formula  symmetry  method  magnetic moment per atom [μ_B/atom]
Hf4NY  C2/c, monoclinic  r²SCAN  0.00
MgZn  Pmma  r²SCAN  0.00